Calculated properties

Compound	Case	Theory	Remark	Result
hydroxyl-covered (0001) face of alpha-Al₂O₃ bearing 15.3 bridged OH groups per square nanometre	C atom (in C4H12NSi; bonded to 3 H and Si; one of 2 alike) of the adsorbed product of the step O-H* + SiMe2(NMe2)2 → O-SiMe2(NMe2)* + HNMe2, at a coverage of 0.73/nm²	r2SCAN on r2SCAN+rVV10 geometries	the product may have lower forms	Q_Bader of C (ground state) -0.73 e; Bader atomic charge q(C) in the core-hole final state, hole charge counted -1.40 e; adsorbate Bader electron gain in the core-hole state (overstates charge transfer) 0.11
cyclo[C(CH₂CH₃)(SiH₂)CHCHCHCH]* on Si-terminated NiSi₂(111)	-	RPBE//rev-vdW-DF2	the same calculation in rev-vdW-DF2 missed its lab check	formation energy relative to CH₄(g), SiH₄(g) and H₂(g) 8.34 eV
a-Si₃N₄ with 4.3 NH₂/nm² and 4.3 NH/nm²	reaction N-H* + Si3H8 → N-SiH(SiH3)2* + H2, surface cell area 1.16 nm², p = 10 Pa	transition-state theory on ωB97M-V//r2SCAN+rVV10	r2SCAN+rVV10 missed its lab check on sticking probabilities; a higher saddle may lie on the way; a lower path may exist; its edge-sharing tetrahedra may be unusually reactive; one patch of a glass that a learned potential made; the slab has a lower form; with estimated vibrations	base-10 logarithm of the unimolecular rate constant from the adsorbed state in s⁻¹ at 250 °C -3.8
migration of the O atom from a deeper site toward the Si-terminated (111) surface of CoSi₂	2.0 O atoms/nm², from the most stable subsurface site within 2.58 Å of the surface to the most stable surface site	rev-vdW-DF2 + harmonic transition-state theory	not checked against measurements; the thin clean slab is slightly more stable with its upper planes slid	rate constant at 200 °C expressed as log₁₀(k/s⁻¹) 6.6; rate constant at 300 °C expressed as log₁₀(k/s⁻¹) 7.7; rate constant at 400 °C expressed as log₁₀(k/s⁻¹) 8.5
amorphous InGaZnO₄ (a-InGaZnO₄)	O atom (neighbours Ga at 1.87 Å (which has 4 O), Zn at 1.89 Å (4 O), Zn at 1.96 Å (4 O); 2.54 Å from the defect) at an O vacancy (charge 0; the missing O was bonded to 1 In and 3 Zn; nearest metals In at 1.6 Å, Zn at 1.8 Å, Zn at 2.2 Å, Zn at 2.6 Å and In at 3.2 Å)	r2SCAN ΔSCF	not checked against measurements; a learned potential made the glass	O 1s core-level binding energy shift relative to the O average in the defect-free film -0.39 eV
bare Ru(0001) versus methylated amorphous SiO2 (a model of SiOCH), with 2.8 Si-CH3 and 1.4 OH per nm²	initial uptake of tricarbonyl(2,3-dimethylbutadiene)ruthenium after the inhibitor acetylacetone (enol) (100 Pa; a layer with a one-molecule gap in each cell wherever it stays), precursor at 10 Pa	transition-state theory on rev-vdW-DF2//r2SCAN+rVV10 (no better than guessing on published processes)	this method missed its lab check on sticking probabilities; first steps on ideal surfaces, not a film's selectivity; one patch of a glass that a learned potential made; the limits are for a further step that takes 1 s or no time; the slab may have a lower form; this approach missed its lab check on selectivity; uptake on Ru(0001) may be too high; uptake on SiOCH may be too low	lower limit of the common logarithm of the Ru(0001)-to-SiOCH uptake-rate ratio at 250 °C 12.6; lower limit of the common logarithm of the Ru(0001)-to-SiOCH uptake-rate ratio at 350 °C 11.6; upper bound of log_10(r_Ru(0001)/r_SiOCH), r = uptake rate, at 250 °C 15.0; upper bound of log_10(r_Ru(0001)/r_SiOCH), r = uptake rate, at 350 °C 14.0
γ-InSe	substitutional C impurity at the Se site, Wyckoff 3a site, 3-fold coordinated by In, mean neighbour distance 2.65 Å	r2SCAN+rVV10 with HSE06 band edges	such peaks were too low in GaN	emission maximum assuming radiative electron capture by a center of charge 0 0.76 eV
benzaldehyde adsorbed on hydroxylated monoclinic HfO2(-111), with 2.3 terminal OH and 2.3 bridging OH per nm²	adsorbed as the whole molecule, 0.76 per square nanometre	RPBE-D3//r2SCAN+rVV10	not checked against measurements	electronic adsorption energy ΔE_ads, exothermic negative -1.12 eV
formation of dmap* and SiCl₃* from SiCl₃OCH(CH₂N(CH₃)₂)(CH₃)* on the NiSi(111) surface terminated by Ni and Si	dmap: 1-dimethylamino-2-propoxide	r2SCAN+rVV10//rev-vdW-DF2	not checked against measurements	reaction energy E_rxn, non-interacting separate adsorbates -0.85 eV
amorphous In-Ga-Zn oxide (In:Ga:Zn = 5:1:6)	O atom (bonded to 1 In and 2 Zn; 2.84 Å from the defect) at an O vacancy holding one H (charge -1; as H on metal; the missing O was bonded to 1 In and 3 Zn; nearest metals Zn at 1.6 Å, Zn at 1.8 Å, In at 2.0 Å, Zn at 2.2 Å and Zn at 3.1 Å)	LAK on r2SCAN geometries	such values missed their lab check; a learned potential made the glass; it may ionize in a larger cell; metals trap two of the electrons, and in HSE06 such forms are almost never as stable as charge +1	¹⁷O QCC (C_Q) -3.12 MHz
2H-WS₂	C interstitial	DD-RSH-CAM	-	C–S nearest-neighbour bond length for charge 0 1.64 angstrom; C–S nearest-neighbour bond length for charge -2 1.68 angstrom
c-In₂O₃	substitutional Pd impurity at the In site, Wyckoff 8a site, 6-fold coordinated by O, mean neighbour distance 2.18 Å	DFT-HSE06	-	zero-phonon line (ZPL) for hole capture at q = 0 2.27 eV; reorganization energy for hole capture by the q = 0 defect 1.14 eV; ⟨ħω⟩ (h⁺ capture, initial q = 0) 52 meV; lower bound to the Huang-Rhys S factor for hole capture at a centre in charge state 0 21.9; classical activation barrier to radiationless hole capture at a centre of charge 0 0.28 eV; photoluminescence peak energy for radiative recombination of a valence-band hole with the defect in charge state 0 1.12 eV
dissociative electron attachment to gas-phase AlClBr yielding Cl⁻ and AlBr	-	PBE0-D3(BJ)//ωB97X-D3(BJ)	not checked against measurements	0 K thermochemical limit for the reaction -0.39 eV
the aqueous cleavage of the Si-Si bond of SiF-Si across the dimer of a nine-atom cage cut from Si(100) and capped with H (a cluster model of silicon) by F⁻	3 further explicit waters, etchant at 1 mol/L, an alternative to the lowest path found, associative path	LC-ωPBE-D3(BJ)/SMD//B3LYP-D4	this method missed its lab check; rough, as a constrained structure stands in for a saddle	largest free energy barrier at 25 °C measured from the reactants or any preceding minimum 62.5 kJ/mol
clean (0001) facet of Ru	tetrakis(dimethylamido)hafnium adsorbed on a full inhibitor layer of CF3COOH (bound by CF3COOH → C2O2F3* + ½ H2; 6.3 per nm²), lateral cell area: 1.57 nm²	transition-state theory on r2SCAN+rVV10	not checked against measurements; the adsorbed precursor is ionized, so this holds only at about one per cell; with estimated vibrations	Arrhenius activation energy of molecular desorption at 250 °C 0.84 eV; log10 of the prefactor of molecular desorption in s⁻¹ at 250 °C 19.1; log10 of the molecular desorption rate constant in s⁻¹ at 150 °C 9.1; log10 of the molecular desorption rate constant in s⁻¹ at 250 °C 11.0; log10 of the molecular desorption rate constant in s⁻¹ at 350 °C 12.3
CCO* → CO* + C* on Ir(111)	-	harmonic transition-state theory on r2SCAN+rVV10//rev-vdW-DF2	the same calculation in rev-vdW-DF2 missed its lab check on barriers	log10 of the rate constant of the forward reaction in s⁻¹ at 200 °C 8.8; log10 of the rate constant of the forward reaction in s⁻¹ at 300 °C 9.4; log10 of the rate constant of the forward reaction in s⁻¹ at 400 °C 9.9; log₁₀(k_−1/s⁻¹), reverse step, per site with θ = 1 for each reacting adsorbate, T = 300 °C 0.8
H₃PO₄-mediated Si–N bond scission by water at the Si(OH)₂-NH unit of the Si(OH)₂NH(SiH₂NH) ring (silicon nitride cluster model, aqueous phase)	3 additional explicit H₂O, etchant at 1 mol L⁻¹, associative reaction path	ωB97M-V/SMD//B3LYP-D4	this method missed its lab check; ωB97M-V's Si-N barriers are far below those from measured etch rates	in vacuo electronic energy contribution to the free energy of activation at 25 °C -70.2 kJ/mol; ΔΔG‡_solv (continuum model, 25 °C) 21.1 kJ/mol; contribution of the zero-point energy change to the free energy of activation at 25 °C 10.7 kJ/mol; thermal enthalpy term in the activation free energy at 25 °C -0.8 kJ/mol; entropic contribution (−TΔS‡) to the Gibbs free energy of activation at 25 °C 54.7 kJ/mol
gaseous NiH2	name: nickel dihydride	CCSD(T)//ωB97X-D3(BJ)	not checked against measurements; a ground state's spin is unsure	vertical IP 9.74 eV; IP_ad (cation rearranges during geometry optimization) 7.19 eV; electron affinity (vertical) 1.46 eV; electron affinity (adiabatic) 1.87 eV
Zn and Hf co-doped wurtzite GaN (4.17% and 4.17% of cation sites, respectively)	relaxed lattice parameters and positions (zero stress), one Ga₄₄Zn₂Hf₂N₄₈ SQS, no configurational averaging	DFT-HSE06	not checked against measurements	lattice parameter a 3.205 angstrom; c-axis lattice constant 5.192 angstrom
the reaction CCCCC* → CCC* + C2* on Al-terminated Al3Ta(110)	-	optB88-vdW//rev-vdW-DF2	not checked against measurements	reaction energy E_rxn, non-interacting separate adsorbates -1.03 eV
gaseous HfCl3(OiPr)	name: trichloro(isopropoxo)hafnium	ωB97X-D3(BJ)	-	ZPVE 2.785 eV
amorphous Ga₂O₃ (a-Ga₂O₃)	Ga atom (neighbours O at 1.78, 1.79 and 1.94 Å; nearest metal Ga at 2.70 Å; 1.83 Å from the defect) with the most spin in its sphere at an O vacancy holding one H (charge 0; as H on metal; the missing O was bonded to 3 Ga; nearest metals Ga at 1.1 Å, Ga at 1.8 Å, Ga at 3.0 Å, Ga at 3.5 Å and Ga at 3.7 Å)	DFT-r2SCAN	a learned potential made the glass; this form is never the stable one in HSE06	s-projected atomic spin population (PAW sphere) 0.052 electrons; α minus β p-electron population in the atom's PAW sphere 0.083 electrons; d-projected spin population within the atomic PAW sphere 0.021 electrons
the gas-phase dissociative electron attachment e⁻ + CF3CH2 → CH2=CF2 + F⁻	parent molecule: 2,2,2-trifluoroethyl radical	B2GP-PLYP-D3(BJ)//ωB97X-D3(BJ)	not checked against measurements	0 K thermochemical limit for the reaction -0.75 eV
Si substituting for Al at the coincidence interface of RuAl(110) with Si-terminated 3C-SiC(111)	one solute per 1.64 nm² of interface, lattice-matched at 13:20 surface cells with a 16.1° twist, mismatch strain of 0.8% and -1.3% taken up by SiC	DFT-r2SCAN	this method missed its lab check; an idealized interface, with no sites tried inside the SiC; the host has moments that may be an artifact; includes a transfer of charge that parted faces wouldn't have	solute-induced change in the work of separation per solute atom in the Rice-Wang model, solute on the SiC side after fracture (negative = embrittling) 2.52 eV; segregation-induced change in W_sep per unit area (solute staying on the SiC fracture surface) 0.25 J m⁻²
AlN	W interstitial	r2SCAN with HSE06 band edges	a lower state may be missing; a further charge may be stable	lowest stable charge state 0.00 e
Ti_5 cluster adsorbed on W(110)	putative global minimum, unreacted with the surface	RPBE	the same calculation in r2SCAN+rVV10 missed its lab check	binding energy per atom relative to isolated adatoms (positive = bound) 0.26 eV; energy to remove one atom from the cluster as an isolated adatom 0.31 eV; energy per atom relative to the bulk metal -0.37 eV; binding energy per atom relative to free atoms (positive = bound) 5.18 eV; E_frag (3 + 2 atoms, fragments adsorbed) 0.54 eV
an isolated pair of neutral Be and Nb atoms	lowest electronic state found, classical scattering by the repulsive part of the potential, by centre-of-mass energy	scalar-relativistic LDA	not checked against measurements	diffusion cross-section Q⁽¹⁾ at E = 100 eV 2.19 Å²; diffusion cross-section Q⁽¹⁾ at E = 300 eV 1.19 Å²; diffusion cross-section Q⁽¹⁾ at E = 1000 eV 0.527 Å²; diffusion cross-section Q⁽¹⁾ at E = 3000 eV 0.212 Å²
gaseous CClI3⁻	doublet, anion of: chlorotriiodomethane	ωB97X-D3(BJ)	-	lowest Hirshfeld spin population among the iodine atoms 0.09; most positive spin population of an individual iodine atom from Hirshfeld analysis 0.43
H transfer from adsorbed CH₃CH₂OH to adsorbed acac, giving Hacac* + CH₃CH₂O*, on Mo(110)	Hacac: acetylacetone (enol), acac: acetylacetonate	rev-vdW-DF2	-	length of the breaking O-H bond in the transition state 1.40 angstrom; d_TS(O-H), forming bond 1.13 angstrom; magnitude of the TS imaginary frequency with the slab atoms held fixed 686 cm^-1; net atomic Bader charges summed over the adsorbate in the transition state -1.82 e; ZPE difference between transition state and initial state -0.10 eV
amorphous SiO2 with one OH group to six Si (modelled as Si36O75H6)	reaction Si-O + H2 → Si-H + H-O of one molecule with one Si-O bond, mean over 3 typical bonds	r2SCAN on r2SCAN+rVV10 geometries	barely checked against measurements; the glass is a bond-switching model; probably about 0.2 eV too low, to judge by coupled cluster on molecules	transition-state energy relative to the gas-phase molecule and pristine glass 2.73 eV; activation barrier ΔE‡ referenced to the molecule's most stable precursor state at the bond 2.40 eV
Si₂H₆ adsorbed on the clean Rh(111) surface	coverage 1.01 per nm², reacted: split into Si2H2 (on Rh) and 4 × H (on Rh), 4 Si-H bonds opened	r2SCAN+rVV10	some Bader basins are ill defined	q_Bader(adsorbate), summed over its original atoms 1.50 e
bare Si(001)-2×1 surface	reaction SiH3Cl(g) → SiH2Cl* + H* (dissociative adsorption) at the two atoms of one dimer (bare Si and bare Si), 2.36 nm² slab cell	rev-vdW-DF2//r2SCAN+rVV10	r2SCAN+rVV10 missed its lab check on barriers	forward reaction barrier from the adsorbed state 0.16 eV; apparent activation energy (TS relative to the separated reactants) -0.27 eV; energy barrier of the reverse step 1.87 eV